formula  case  theory  q_IAO(W) [e]  partial charge of the coordinated chlorine atom in the intrinsic atomic orbital basis [e]  ⟨q_IAO⟩ of the OH ligands [e]  average intrinsic atomic orbital (IAO) charge per coordinated water molecule [e]  IAO partial charge of the most positively charged hydrogen atom [e]  spin population at the W center
aqueous [WCl(OH)3(H2O)2]  distorted octahedral, triplet  ωB97M-V/SMD//B3LYP-D4 with no outer waters  1.65  -0.56  -0.48  0.18  0.444  1.87